Calculations on the W vacancy on Si-terminated C11b WSi2(112) (surface reconstructed within the as-cleaved cell, lowest-energy structure found) with RPBE (remark: the same calculation in r2SCAN missed its lab check on pure metals' adatoms; its lowest form is Si vacancy plus W vacancy plus Si adatom; a lower path may exist; may depend on the cell's size; this form of the face wouldn't be stable in equilibrium; may not be converged with the cell's size) yield an activation energy of diffusion, formation plus migration (along [11-1], stoichiometric crystal at 300 °C) of 5.17 eV and an activation energy of diffusion, formation plus migration (across [11-1], stoichiometric crystal at 300 °C) of 5.07 eV.